Calculated properties

## zinc-blende HfC(110) slab, 7.1 Å film
HSE results
calculated band gap: 1.0 eV

## rhombohedral SnGe3Si4C8 [R3m]
PET-MAD-S 1.6 (machine-learned potential) results
shear modulus (Hill average): 155.6 GPa
Young's modulus (Hill average): 366.8 GPa
elastic constant C11: 428.8 GPa
elastic constant C12: 91.75 GPa
elastic constant C13: 52.49 GPa
elastic constant C33: 461.7 GPa